| formula | space group | case | theory | remark | result |
|---|---|---|---|---|---|
| La2Rh4PdBi3 | P-4m2, #115 | - | MACE-MPA-0 (machine-learned potential) | - | Hill-averaged shear modulus GH 19.76 GPa; aggregate Young's modulus Y (VRH) 55.21 GPa; elastic constant C11 106.1 GPa; elastic constant C12 82.13 GPa; elastic constant C13 77.29 GPa; elastic constant C33 119.2 GPa |
| Fe2Pt2Pd5 | C2/m, #12 | spins ferromagnetic | DFT-r2SCAN | - | magnetic moment 0.99 μB per atom |
| LiNCO | R3m, #160 | - | DFT-HSE06 | - | me* 0.68 mₑ |
| MoPt12 | Im-3, #204 | - | PET-OMat-S (machine-learned potential) | - | Hill-averaged shear modulus GH 50.62 GPa; aggregate Young's modulus Y (VRH) 141.2 GPa; elastic constant C11 289.8 GPa; elastic constant C12 190.1 GPa; elastic constant C44 51.15 GPa; Poisson's ratio (Voigt–Reuss–Hill average) 0.395 |
| L12 VCo3 | - | +1% biaxial strain in the (111) plane | PET-MAD-S 1.6 (machine-learned potential) | - | strain energy Es 3.469 meV per atom; mean biaxial stress (tension positive) 5.188 GPa |
| β-Zn2V2O7 | C2/m, #12 | +1.8% shear strain between [010] and [100] | DFT-PBEsol | doubtful: it relaxed to a cell whose proportions differ from the given one's by over 8% | me* 1.34 mₑ |
| Mn4NO | I41md | - | DFT-HSE06 | not the ground state | magnetic moment 2.44 μB per atom |
| PbTi2HfO6 | Fm-3m, #225 | at 8 GPa | rMS-RPBEl | - | spin polarisation in the vicinity of the Fermi level 53.25 % |